Simulation summary

Ca2ScTaO6 (I4/m) was studied in MACE-MPA-0 (machine-learned potential), where its formation energy per atom equals -3.3 eV per atom.
Within rSCAN, a two-dimensional (2D) nanosheet of HfSeO is found to have a calculated Eg of 1.5 eV.
Within LDA, AlNi (R-3m) (remark: without LO-TO splitting) is found to have an ω_max(Γ) of 373 cm⁻¹.
Within WC, TaSi3C4 (P3m1) (-3% [11-20] uniaxial strain) is found to have a N(E) within ~0.4 eV of EF of 0.159 states/eV per atom.